DFT results

We ran DFT-HSE06 on Ti on Hf's site in HfO2 (Pca21) (charge -2, spin 1, about C1 symmetry, nucleus: O with 2 Hf at 2.03 to 2.04 Å and 1 Ti at 2.15 Å, 2.15 Å from the atom with the most spin) (remark: the electron may be partly the host's own; the sign means little, as η is near 1) and found that its oxygen-17 quadrupole coupling constant (QCC) is 1.24 MHz and its electric field gradient asymmetry parameter is 0.92.